Task: estimate the PBEsol result for GaAl3P4 (space group Pmm2) (+0.75% biaxial strain in the (100) plane).
Answer: energy relative to the unstrained structure 1.182 meV atom⁻¹ and mean biaxial stress (tension positive) 1.301 GPa

Task: estimate the PBEsol result for NaLiNb₂S₄ (space group P3̄m1, trigonal).
Answer: V/N 16.4 Å3/atom